Computed values

compound	symmetry	theory	result
Na2La2Fe2Cl3	P-3m1	r²SCAN	formation energy -1.3 eV/atom
MnPd3O4	No. 218	r2SCAN+U	cell volume per atom 12 Å^3/atom
LuMnAl	P4122	GGA-PBE	cell volume per atom 18 Å^3/atom
OsRhSb5Se	No. 1	r2SCAN+rVV10	density 8.39 g cm⁻³; formation energy ΔEcp relative to the most competing phases 33 meV/atom; atomization energy per atom 4.17 eV/atom